Simulation summary

Compound	Symmetry	Functional	Result
Ni3Fr2Se4	Fmmm	r2SCAN+rVV10	avg. Bader charge (Fr) 0.78 e; avg. Bader charge (Ni) 0.34 e; avg. Bader charge (Se) -0.65 e
Ga2YCa	P4/mmm	r2SCAN	avg. Bader charge (Ca) 1.30 e; avg. Bader charge (Y) 1.46 e; avg. Bader charge (Ga) -1.38 e